We ran scalar-relativistic LDA on a single gas-phase pair of neutral Ge and As atoms (lowest electronic state found, relative to the separate atoms) (remark: not checked against measurements) and found that its interaction energy (1.2 Å apart) is 40.57 eV, its interaction energy (1.3 Å apart) is 24.52 eV, its interaction energy (1.4 Å apart) is 13.97 eV, its interaction energy (1.5 Å apart) is 6.985 eV, its interaction energy (1.6 Å apart) is 2.407 eV and its interaction energy (1.8 Å apart) is -2.341 eV.
We ran HSE06 on r2SCAN geometries on an O atom (bonded to 2 In and 1 Zn; 2.89 Å from the defect) at interstitial H (charge -1; as H on metal; nearest metals Zn at 1.6 Å, Zn at 1.7 Å, Ga at 3.0 Å, In at 3.1 Å and Zn at 3.1 Å) in low-density amorphous InGaZnO4 (5.24 g/cm³) (remark: such values missed their lab check; a learned potential made the glass; usually not the lowest form at this charge; includes a lasting rearrangement of the glass) and found that its quadrupole coupling C_Q of ¹⁷O is 5.42 MHz.
We ran r2SCAN ΔSCF on r2SCAN+rVV10 geometries on a C atom (in C8H8O2Ru; bonded to O and Ru) of reacted tricarbonyl(1,3-cyclohexadiene)ruthenium (split into C8H8O2Ru (on Mo and O) and CO (on Mo)) on 0.5 ML O(3-fold hollow)/Mo(110)-(2×1) (coverage 0.89 per nm²) (remark: not checked against measurements; other products may be lower) and found that its core-level C 1s binding-energy shift (relative to C bonded to O and Ru in gaseous Ru(chd)(CO)3, after adding the adsorbate-free surface's work function) is -2.08 eV, its initial-state part of the C 1s shift (relative to C bonded to O and Ru in gaseous Ru(chd)(CO)3, after adding the adsorbate-free surface's work function) is 0.26 eV and its final-state (screening) part of the C 1s shift (relative to C bonded to O and Ru in gaseous Ru(chd)(CO)3, after adding the adsorbate-free surface's work function) is -2.34 eV.
We ran scalar-relativistic r2SCAN on a single gas-phase pair of neutral Cd and Te atoms (lowest electronic state found) and found that its energy of the next electron configuration found above the lowest (2.4 Å apart) is 0.40 eV and its energy of the next electron configuration found above the lowest (2.6 Å apart) is 0.02 eV.
When the gas-phase dissociation GeH3(NiPr2)⁺ → GeH3 + NiPr2⁺ (rearranged) is calculated with ωB97M-V//ωB97X-D3(BJ) (remark: not checked against measurements), the dissociation energy at 0 K is 0.67 eV.
We ran HSE06 ΔSCF on r2SCAN+rVV10 geometries on a surface O atom (bonded to H and 2 Hf, and to Hf of the adsorbate; 0.2 Å above the adsorbate-free surface's top heavy atom) beside the adsorbed product of the step O-Hf(NEtMe)3* + H2O → O-Hf(NEtMe)2(OH)* + HNEtMe (earlier: Hf(NEtMe)4 binds at O-H and loses NEtMe as HNEtMe) on hydroxylated (001) surface of monoclinic HfO2 with 7.6 bridging OH groups per nm² (coverage 0.95 per nm²) (remark: its lab check passed, but had no case like this; the product may have lower forms) and found that its core-level O 1s binding energy (from the vacuum level of the adsorbate-free surface, calibrated to one measured line) is 537.37 eV and its core-level O 1s binding-energy shift (relative to the substrate's own line) is 2.06 eV.
When tetragonal (P42/nmc) HfO2 with Sc on 6.25% of the cation sites and compensating vacancies on 1.56% of the O sites (clamped to the polar phase's (001) plane at -2% biaxial strain, in its own lowest orientation, one quasi-random Hf30Sc2O63 cell) is calculated with r2SCAN+rVV10 (remark: not checked against measurements), the theoretical band gap (counting any defect levels) is 4.65 eV.
When one Mo atom on free-standing monolayer 1H-MoS2 with Re in place of one Mo is calculated with HSE06+rVV10 on r2SCAN+rVV10 geometries (remark: the same calculation in r2SCAN+rVV10 missed its lab check), the energy relative to the free atom (at the transition state for passing through) is -0.65 eV and the energy relative to an adatom on the pristine sheet (at the transition state for passing through) is 0.56 eV.
We ran LAK on r2SCAN geometries on an O atom (bonded to 2 In and 2 Zn; 3.52 Å from the defect) at interstitial H (charge -1; as a hydroxyl; nearest metals Zn at 2.0 Å, In at 2.4 Å, In at 2.7 Å, In at 2.7 Å and In at 3.0 Å) in a-In-Zn-O (cation ratio In:Zn = 1:1) (remark: such values missed their lab check; a learned potential made the glass; metals trap two of the electrons, and in HSE06 such forms are almost never as stable as charge +1) and found that its quadrupole coupling C_Q of ¹⁷O is -1.80 MHz.
When AlCl3I adsorbed on Al-terminated Al3Ti(110) is calculated with rev-vdW-DF2 (remark: some starts fell apart, so it may be short-lived), the shortest bond from adsorbate Cl to surface Al is 2.53 Å, the shortest bond from adsorbate I to surface Al is 2.94 Å, the longest Al-Cl bond length within the adsorbate is 2.22 Å and the Al-I bond length within the adsorbate is 2.61 Å.
When a C atom (bonded to 2 H, O and C; one of 3 alike) of gaseous triethoxyphosphine (P(OEt)3) (isolated molecule) is calculated with PBEsol ΔSCF on r2SCAN+rVV10 geometries, the core-level C 1s binding energy (from the vacuum level, calibrated to one measured line) is 292.11 eV and the core-level C 1s binding-energy shift (relative to C bonded to 4 H in gaseous CH4) is 1.27 eV.
We ran HSE06 on r2SCAN geometries on an O atom (bonded to 4 In; 3.17 Å from the defect) at an O vacancy holding two H (charge +2; as one H on metal and a hydroxyl; the missing O was bonded to 4 In; nearest metals In at 2.0 Å, In at 2.3 Å, In at 2.4 Å, In at 3.0 Å and In at 3.7 Å) in amorphous In2O3 (remark: such values missed their lab check; a learned potential made the glass) and found that its quadrupole coupling C_Q of ¹⁷O is -2.06 MHz.
When the reaction SiCl3* + H* → SiCl2* + HCl(g) (elimination from an adsorbed fragment; the group's Cl leaves with the other site's H) at neighbouring atoms of two dimers in one row (Si-SiCl3 and Si-H) on otherwise hydrogen-covered silicon (001)-(2×1) surface (2.36 nm² cell) is calculated with transition-state theory on RPBE//r2SCAN+rVV10 (remark: not checked against measurements; a lower path may exist; the products lie above the transition state), the log10 of the rate constant of crossing the barrier in s⁻¹ (400 °C) is -7.8, the log10 of the rate constant of crossing the barrier in s⁻¹ (600 °C) is -2.7, the log10 of the rate constant of crossing the barrier in s⁻¹ (800 °C) is 0.6 and the log10 of the rate constant of crossing the barrier in s⁻¹ (1000 °C) is 2.8.
We ran HSE06 on an O vacancy with added H near the interface of orthorhombic Hf0.5Zr0.5O2(100) on amorphous SiO2 (0.7 Å into the orthorhombic Hf0.5Zr0.5O2 from interface 1) (remark: one site in one model; not checked against measurements) and found that its binding energy (positive if bound) relative to a free H atom (charge +1 before and after) is 3.61 eV, its binding energy (positive if bound) relative to a free H atom (charge 0 before and after) is 3.24 eV and its binding energy (positive if bound) relative to a free H atom (Fermi level at the CBM of orthorhombic Hf0.5Zr0.5O2) is 3.24 eV.
We ran ωB97M-V/SMD//B3LYP-D4 with no outer waters on the formation of [TeOF3(OH)2]⁻ and H2O from [TeOF2(OH)3]⁻ and HF in aqueous media (remark: not checked against measurements, and ωB97M-V/SMD's mean absolute error on binding constants is 8.1 log units) and found that its log10 of the equilibrium constant at 25 °C is 4.0 and its standard Gibbs energy of reaction at 25 °C is -23.0 kJ/mol.
We ran rev-vdW-DF2 on C interstitial within a freestanding 2H-MoTe2 monolayer (remark: not checked against measurements) and found that its formation energy when neutral (from graphite) is 2.50 eV.